DFT results

We ran HSE06 hybrid DFT on KSn2Cl5 (I4/mcm) and found that its computed band gap is 3.74 eV.

When trigonal KPu<sub>2</sub>Cl<sub>6</sub> (P-31m) is calculated with r2SCAN+U, the computed band gap is 0.14 eV.

When rhombohedral FrCr(CO<sub>3</sub>)<sub>2</sub> (R-3) is calculated with HSE06 hybrid DFT, the computed band gap is 4.65 eV.

When Sr2InBi2 (Cmc21) is calculated with r2SCAN+rVV10, the computed band gap is 0.00 eV.